Compound & Space group & Functional & Remark & Result \\
\hline
AgCu$_3$Sr$_4$ & #25 & CHGNet 0.3.0 (machine-learned potential) & - & mean atomic volume 29.6 A^3/atom \\
Al$_3$As$_2$Sb & #71 & DFT-PBEsol & - & E$_{form}$ -0.14 eV per atom \\
Ba3AlO4F & I4/mcm & r2SCANh & - & calculated band-gap energy 5.32 eV \\
CaGe$_2$Rh$_3$ & #191 & PET-MAD-S 1.6 (machine-learned potential) & - & bulk modulus B 144 GPa \\
AuZn$_5$ & #216 & AM05 & - & spectral reflectance at 589 nm 76.67 %; real refractive index (589 nm) 3.133; real refractive index (193 nm) 0.648; extinction coefficient k at 193 nm 1.852 \\
Co$_3$Ir$_3$Mo$_2$ & #6 & DFT-r2SCAN & - & length of lattice vector a 5.340 angstrom; b-axis length 4.270 angstrom; c lattice constant 5.344 angstrom; crystallographic density D$_x$ 14.85 g/cc; average nearest-neighbour interatomic distance 2.587 angstrom; β (conventional cell) 119.8 ° \\
Sc3Ga & Pm-3m & TPSS & - & electronic density of states near the Fermi level (within about 0.2 eV) 1.646 states/eV per atom; mean Fermi speed 1.959 10⁵ m/s \\
SbSc$_2$Se & #166 & MACE-MPA-0 (machine-learned potential) & without LO-TO splitting & highest-frequency Γ mode without LO–TO splitting 182 cm⁻¹ \\
MoPt$_2$Se$_3$Te$_3$ & #8 & rev-vdW-DF2 & - & net spin moment 0.11 Bohr magnetons per atom \\
Cu$_2$HgS$_3$SeSn & #8 & DFT-PBEsol & - & E$_{form}$ -0.31 eV per atom \\
LiNbF6 & R-3 & DFT (LDA) & doubtful: it includes the strain energy of another functional's geometry & E$_{form}$ -3.37 eV per atom \\
Al$_2$Co$_3$Mn & #164 & PET-OMat-S (machine-learned potential) & without LO-TO splitting & highest-frequency Γ mode without LO–TO splitting 357 cm⁻¹ \\